Calculated properties

HfZrO (space group P2/m, no. 10)
functional: optB88-vdW
remark: doubtful: it includes the strain energy of another functional's geometry
enthalpy of mixing ΔH_mix from the Pnnm end members Zr₂O and Hf₂O: 4.374 meV atom⁻¹